Computed values

| formula | theory | shortest bond from adsorbate C to surface W [Å] | longest W-C bond length within the adsorbate [Å] | longest C-C bond length within the adsorbate [Å] |
|---|---|---|---|---|
| W(C₆H₆)₂(ads) on W(110) | rev-vdW-DF2 | 2.29 | 2.58 | 1.50 |